Calculated properties

[PET-MAD-S 1.6 (machine-learned potential)] As2BIn (R3m): cell volume per atom = 20.5 A^3/atom
[PBEsol] HfO6Pb2Sn (P4/m): cell volume per atom = 13.6 A^3/atom